Computed values

With TASK, we obtain for an O vacancy near the interface of SiO2 on relaxed Si0.5Ge0.5(001) (0.0 Å deep in a-SiO2, measured from interface 1) (remark: one site in one model; one charge is only metastable; the same calculation in HSE06 missed its lab check) a thermodynamic charge transition level ε(0/-1) referenced to the Si0.5Ge0.5 valence band maximum of 3.55 eV, a thermodynamic charge transition level ε(0/-2) referenced to the Si0.5Ge0.5 valence band maximum of 2.40 eV and a thermodynamic charge transition level ε(-1/-2) referenced to the Si0.5Ge0.5 valence band maximum of 1.25 eV.